crystal & system & functional & remark & interatomic distance between bonded Cl and Si atoms [Å] & vertical offset Δz from the highest non-H atom of the pre-adsorption surface [Å] \\
\hline
adsorbate-free β-Ga$_2$O$_3$(010) & Cl atom (in Cl4Si2; bonded to Si; one of 4 alike) of reacted Si2Cl6 (split into Cl4Si2 (on O) and 2 × Cl (on Ga)), θ = 0.73 nm⁻² & r²SCAN+rVV10 & the surface is metastable, as it has a lower form; other products may be lower & 2.04 & 4.1 \\